Simulation summary

Compound & Space group & System & Method & Remark & Result \\
\hline
4H-SiC & P6₃mc & C–vacancy defect pair (CSi–VSi), at the h site of Si and the k site of Si, spin moment 3 μB in charge state -1 and 2 μB in charge state -2 & DFT (r2SCAN) & the spin is unsure; such values missed their lab check & reorganisation energy λ for q = -1, starting at the q = -2 equilibrium geometry 0.28 eV; Huang–Rhys factor for lattice relaxation after the charge-state change -2 → -1, evaluated in charge state -1 3.7; effective phonon frequency ħΩ for charge state -1 in the -1/-2 configuration coordinate diagram 63 meV; reorganisation energy λ for q = -2, starting at the q = -1 equilibrium geometry 0.27 eV; Huang–Rhys factor for lattice relaxation after the charge-state change -1 → -2, evaluated in charge state -2 3.5; effective phonon frequency ħΩ for charge state -2 in the -1/-2 configuration coordinate diagram 66 meV \\
monoclinic ZrO2 & P21/c & Au on Zr's site, net spin 1 μB at charge -2 and 0 μB at charge -3, in a metastable form at charge -3 & DD-r2SCAN & such values missed their lab check & reorganisation energy λ for q = -2, starting at the q = -3 equilibrium geometry 1.53 eV; Huang–Rhys factor for lattice relaxation after the charge-state change -3 → -2, evaluated in charge state -2 56; effective phonon frequency ħΩ for charge state -2 in the -2/-3 configuration coordinate diagram 24 meV; reorganisation energy λ for q = -3, starting at the q = -2 equilibrium geometry 1.34 eV; Huang–Rhys factor for lattice relaxation after the charge-state change -2 → -3, evaluated in charge state -3 53; effective phonon frequency ħΩ for charge state -3 in the -2/-3 configuration coordinate diagram 22 meV \\
AlN & - & N self-interstitial (Nᵢ), overall spin moment 2 μB when the defect charge is +1, 1 μB when it is 0 & DD-r2SCAN & such values missed their lab check & reorganisation energy λ for q = +1, starting at the q = 0 equilibrium geometry 1.40 eV; Huang–Rhys factor for lattice relaxation after the charge-state change 0 → +1, evaluated in charge state +1 28; effective phonon frequency ħΩ for charge state +1 in the +1/0 configuration coordinate diagram 47 meV; reorganisation energy λ for q = 0, starting at the q = +1 equilibrium geometry 1.26 eV; Huang–Rhys factor for lattice relaxation after the charge-state change +1 → 0, evaluated in charge state 0 21; effective phonon frequency ħΩ for charge state 0 in the +1/0 configuration coordinate diagram 54 meV \\
GaN & - & As–As defect pair (AsN–AsN), overall spin moment 0 μB when the defect charge is +2, 1 μB when it is +1 & DFT (r2SCAN) & such values missed their lab check & reorganisation energy λ for q = +2, starting at the q = +1 equilibrium geometry 0.65 eV; Huang–Rhys factor for lattice relaxation after the charge-state change +1 → +2, evaluated in charge state +2 25; effective phonon frequency ħΩ for charge state +2 in the +2/+1 configuration coordinate diagram 21 meV; reorganisation energy λ for q = +1, starting at the q = +2 equilibrium geometry 0.89 eV; Huang–Rhys factor for lattice relaxation after the charge-state change +2 → +1, evaluated in charge state +1 40; effective phonon frequency ħΩ for charge state +1 in the +2/+1 configuration coordinate diagram 20 meV \\
alpha-Al₂O₃ & R3̄c & Te at the O position (TeO), net spin moment: 1 μB for charge +3, 0 μB for charge +2, metastable defect configuration for charge +2 & hybrid DFT (HSE06) & one charge is never the lowest (negative U); such values missed their lab check & reorganisation energy λ for q = +3, starting at the q = +2 equilibrium geometry 1.49 eV; Huang–Rhys factor for lattice relaxation after the charge-state change +2 → +3, evaluated in charge state +3 36; effective phonon frequency ħΩ for charge state +3 in the +3/+2 configuration coordinate diagram 34 meV; reorganisation energy λ for q = +2, starting at the q = +3 equilibrium geometry 1.52 eV; Huang–Rhys factor for lattice relaxation after the charge-state change +3 → +2, evaluated in charge state +2 40; effective phonon frequency ħΩ for charge state +2 in the +3/+2 configuration coordinate diagram 31 meV \\
alpha-quartz SiO₂ & - & As–Zr defect pair (AsSi–ZrSi), overall spin moment 1 μB when the defect charge is 0, 0 μB when it is -1 & DFT (r2SCAN) & one charge is never the lowest (negative U); such values missed their lab check & reorganisation energy λ for q = 0, starting at the q = -1 equilibrium geometry 1.57 eV; Huang–Rhys factor for lattice relaxation after the charge-state change -1 → 0, evaluated in charge state 0 67; effective phonon frequency ħΩ for charge state 0 in the 0/-1 configuration coordinate diagram 19 meV; reorganisation energy λ for q = -1, starting at the q = 0 equilibrium geometry 1.97 eV; Huang–Rhys factor for lattice relaxation after the charge-state change 0 → -1, evaluated in charge state -1 77; effective phonon frequency ħΩ for charge state -1 in the 0/-1 configuration coordinate diagram 22 meV \\
cubic Y₂O₃ & Ia3̄ & Bi at the Y position (BiY), Y site surrounded by 6 O atoms averaging 2.28 Å away, m_tot(q = -1) = 1 μB, m_tot(q = -2) = 0 μB, q = -1 not in its ground-state configuration & HISS & one charge is never the lowest (negative U); such values missed their lab check & reorganisation energy λ for q = -1, starting at the q = -2 equilibrium geometry 1.17 eV; Huang–Rhys factor for lattice relaxation after the charge-state change -2 → -1, evaluated in charge state -1 46; effective phonon frequency ħΩ for charge state -1 in the -1/-2 configuration coordinate diagram 21 meV; reorganisation energy λ for q = -2, starting at the q = -1 equilibrium geometry 1.27 eV; Huang–Rhys factor for lattice relaxation after the charge-state change -1 → -2, evaluated in charge state -2 49; effective phonon frequency ħΩ for charge state -2 in the -1/-2 configuration coordinate diagram 22 meV \\
monoclinic HfO2 & P21/c & F on O's site next to Lu on Hf's site, on the O site with 3 Hf neighbours at a mean 2.08 Å, net spin 1 μB at charge +1 and 0 μB at charge 0 & HISS & from an extrapolated curve; such values missed their lab check & reorganisation energy λ for q = +1, starting at the q = 0 equilibrium geometry 1.34 eV; Huang–Rhys factor for lattice relaxation after the charge-state change 0 → +1, evaluated in charge state +1 44 \\
diamond cubic Si & Fd-3m & As on Si's site next to Sb on Si's site, net spin 1 μB at charge +1 and 0 μB at charge 0 & hybrid DFT (HSE06) & it has rearranged away from the named sites; the pair isn't bound at some charges; such values missed their lab check & reorganisation energy λ for q = +1, starting at the q = 0 equilibrium geometry 0.71 eV \\
zinc-blende GaAs & F-43m & Si on As's site next to a vacancy of Ga, net spin 1 μB at charge -1 and 0 μB at charge -2 & HISS & one charge is never the lowest (negative U); such values missed their lab check & reorganisation energy λ for q = -1, starting at the q = -2 equilibrium geometry 0.20 eV; Huang–Rhys factor for lattice relaxation after the charge-state change -2 → -1, evaluated in charge state -1 16; effective phonon frequency ħΩ for charge state -1 in the -1/-2 configuration coordinate diagram 12 meV; reorganisation energy λ for q = -2, starting at the q = -1 equilibrium geometry 0.35 eV; Huang–Rhys factor for lattice relaxation after the charge-state change -1 → -2, evaluated in charge state -2 25; effective phonon frequency ħΩ for charge state -2 in the -1/-2 configuration coordinate diagram 13 meV \\